We ran HSE06 ΔSCF on r2SCAN+rVV10 geometries on a surface Ga atom (bonded to 5 O; 1.7 Å below the adsorbate-free surface's top heavy atom) beside reacted B2H6 (split into B2H5 (on O) and H (on Ga)) on bare β-Ga2O3 (010) surface (coverage 0.73 per nm²) (remark: its lab check passed, but had no case like this; the surface is metastable, as it has a lower form; other products may be lower) and found that its Ga 2p3/2 chemical shift referenced to the substrate's own Ga 2p3/2 line is 0.06 eV.
When a surface Ga atom (bonded to 3 N, and to F of the adsorbate; 0.1 Å below the adsorbate-free surface's top heavy atom) beside intact adsorbed XeF2 on bare GaN(10-10) surface (coverage 1.01 per nm²) is calculated with r2SCAN ΔSCF on r2SCAN+rVV10 geometries (remark: its lab check passed, but had no case like this; at best metastable, as a reacted form is lower), the Ga 2p3/2 chemical shift referenced to the substrate's own Ga 2p3/2 line is 0.32 eV, the Ga 2p3/2 XPS shift due to initial-state effects, measured from the substrate's own peak is 0.14 eV and the Ga 2p3/2 XPS shift due to final-state effects, measured from the substrate's own peak is 0.18 eV.
When a Ga atom (bonded to 3 C, and to N of the surface) of intact adsorbed GaEt3 on bare AlN(10-10) (coverage 1.08 per nm²) is calculated with HSE06 ΔSCF on r2SCAN+rVV10 geometries (remark: not checked against measurements; at best metastable, as a reacted form is lower), the Ga 2p3/2 core-level binding-energy shift relative to Ga bonded to 3 C in gaseous GaEt3 is -0.97 eV.
When a surface Ga atom (bonded to 3 As, and to O of the adsorbate; 0.5 Å below the adsorbate-free surface's top heavy atom) beside intact adsorbed H2O on bare GaAs(110) (coverage 0.74 per nm²) is calculated with HSE06 ΔSCF on r2SCAN+rVV10 geometries (remark: its lab check passed, but had no case like this), the Ga 2p3/2 chemical shift referenced to the substrate's own Ga 2p3/2 line is 0.22 eV.
When a Ga atom (bonded to 3 C, and to O of the surface) of intact adsorbed GaMe3 on MgO(111) after surface hydroxylation, with 13.1 OH/nm² in bridging positions (coverage 1.09 per nm²) is calculated with HSE06 ΔSCF on r2SCAN+rVV10 geometries (remark: not checked against measurements), the Ga 2p3/2 XPS chemical shift vs. Ga bonded to 3 C in gas-phase TMGa is -3.54 eV.
We ran PBEsol ΔSCF on r2SCAN+rVV10 geometries on a Ga atom (in C4H10Ga; bonded to 2 C, and to Ge of the surface) of reacted GaEt3 (split into C4H10Ga (on Ge) and C2H5 (on Si)) on clean, dimerized Si0.5Ge0.5(100) with p(2x2) dimer buckling (coverage 0.82 per nm²) (remark: not checked against measurements; one random arrangement of the alloy; other products may be lower) and found that its Ga 2p3/2 core-level binding-energy shift relative to Ga bonded to 3 C in gaseous GaEt3 is -0.95 eV.
When a Ga atom (bonded to 3 C, and to Ge of the surface) of intact adsorbed GaMe3 on clean (100) surface of germanium with p(2×2) ordering of buckled dimers (coverage 0.78 per nm²) is calculated with HSE06 ΔSCF on r2SCAN+rVV10 geometries (remark: not checked against measurements; at best metastable, as a reacted form is lower), the Ga 2p3/2 XPS chemical shift vs. Ga bonded to 3 C in gas-phase TMGa is -3.01 eV.
We ran PBEsol ΔSCF on r2SCAN+rVV10 geometries on a Ga atom (bonded to 3 C, and to N of the surface) of intact adsorbed GaMe3 on amorphous Si3N4 terminated with 4.3 F and 4.3 NH per nm² (coverage 0.86 per nm²) (remark: not checked against measurements; one small patch, and a learned potential made the glass; the surface is metastable, as it has a lower form) and found that its Ga 2p3/2 XPS chemical shift vs. Ga bonded to 3 C in gas-phase TMGa is -2.24 eV.
We ran PBEsol ΔSCF on r2SCAN+rVV10 geometries on a Ga atom (in C2H6Ga; bonded to 2 C, and to O of the surface) of reacted GaMe3 (split into C2H6Ga (on O) and C2H6 (with CH3 from the slab, with no bond to the surface)) on α-cristobalite SiO2(101) with 4.9 OCH3 per nm² (coverage 0.61 per nm²) (remark: not checked against measurements; other products may be lower) and found that its Ga 2p3/2 XPS chemical shift vs. Ga bonded to 3 C in gas-phase TMGa is -1.30 eV.
When a surface Ga atom (bonded to 4 O, and to O of the adsorbate; 1.1 Å below the adsorbate-free surface's top heavy atom) beside the adsorbed product of the step O-TiCl3* + H2O → O-TiCl2(OH)* + HCl (earlier: TiCl4 binds at O-H and loses Cl as HCl) on amorphous InGaZnO4 surface at a coverage of 6.9 OH per nm² (coverage 0.86 per nm²) is calculated with PBEsol ΔSCF on r2SCAN+rVV10 geometries (remark: its lab check passed, but had no case like this; one small patch, and a learned potential made the glass; the surface is metastable, as it has a lower form; the product may have lower forms), the Ga 2p3/2 chemical shift referenced to the substrate's own Ga 2p3/2 line is 0.40 eV.